[HSE06 ΔSCF on r2SCAN geometries] low-density a-InGaZnO4 model with ρ = 5.53 g·cm⁻³, Ga atom (with a share of the trapped electrons; neighbours O at 1.87 and 2.03 Å; nearest metal Zn at 2.53 Å; 3.81 Å from the defect) at interstitial H (charge -1; as a hydroxyl; nearest metals Ga at 2.2 Å, Zn at 2.4 Å, In at 2.7 Å, Ga at 2.8 Å and Zn at 2.9 Å) (remark: not checked against measurements; a learned potential made the glass; metals trap two of the electrons, and in HSE06 such forms are almost never as stable as charge +1; includes a lasting rearrangement of the glass; without the cell's charged background, about 0.2 eV higher per unit of positive charge): core-electron binding energy shift ΔCEBE of Ga 2p from the Ga mean in the defect-free film = 0.33 eV